Calculated properties

Task: estimate the PET-OMat-S (machine-learned potential) result for tetragonal germanium in No. 96 (+2.25% shear strain between [110] and [001]).
Answer: energy relative to the unstrained structure 1.381 meV atom⁻¹ and shearing stress 0.916 GPa

Task: estimate the DFT (PBEsol) result for Ta3RuV2N6 in P-6.
Answer: E_form -0.8 eV per atom

Q: What does PET-OMat-S (machine-learned potential) give for monoclinic ZrMoSi2 in No. 11 (remark: doubtful: it relaxed to a cell whose proportions differ from the given one's by over 8%)?
A: The E_form is -0.6 eV per atom.

Task: estimate the DFT (r2SCAN) result for tetragonal La2PtCuN in No. 123.
Answer: E_form -0.9 eV per atom

Q: What does MS1 give for rhombohedral MgTiN2 in No. 166?
A: The calculated energy band gap is 0.7 eV.

Task: estimate the HSE06+D3(BJ) result for monoclinic thionyl chloride in No. 11.
Answer: minimum optical phonon frequency ω_min at the Γ point (imaginary modes negative) 35.58 cm-1

Q: What does N12 give for orthorhombic FrCs3Cl4 in No. 65?
A: The cell volume per atom is 44 Å3/atom.

Task: estimate the PET-OMAD-S (machine-learned potential) result for tetragonal MgIr2Ga in No. 123 (-1.5% biaxial strain in the (100) plane).
Answer: minimum optical phonon frequency ω_min at the Γ point (imaginary modes negative) 80.33 cm-1

Q: What does PBEsol+DMFT give for D022 niobium trialuminide (-0.5% uniaxial strain along [100])?
A: The calculated energy band gap is 0.0 eV.
In experiments on unstrained NbAl3 (phase not stated), the band gap is 0 eV (metallic, no gap).

Q: What does hybrid DFT (HSE06) give for orthorhombic ordered MoSi0.5Ge0.5 in No. 47?
A: The calculated energy band gap is 0.0 eV.

Task: estimate the DFT (PBEsol) result for rhombohedral Fe2AlGa3O8 in No. 166 (remark: not the ground state).
Answer: density of states within about 0.4 eV of the Fermi energy 0.415 states/eV per atom, spin polarization near EF -98.30 %, Voigt–Reuss–Hill shear modulus 69.55 GPa, modulus of elasticity (Hill average) 185.8 GPa, C11 306.2 GPa and C12 148.4 GPa

Task: estimate the rev-vdW-DF2 result for trigonal PSCl in No. 156.
Answer: cell volume per atom 20 Å3/atom